| Crystal | Case | Method | Remark | ¹⁷O quadrupole coupling C_Q (eQV_zz/h) [MHz] |
|---|---|---|---|---|
| amorphous-phase InGaZnO4 | O atom (bonded to 2 In, 1 Ga and 1 Zn; 2.87 Å from the defect) at interstitial H (charge -1; as a hydroxyl; nearest metals Zn at 2.4 Å, Zn at 2.5 Å, In at 2.6 Å, Zn at 3.0 Å and Ga at 3.4 Å) | LAK on r²SCAN geometries | such values missed their lab check; a learned potential made the glass; metals trap two of the electrons, and in HSE06 such forms are almost never as stable as charge +1 | -3.39 |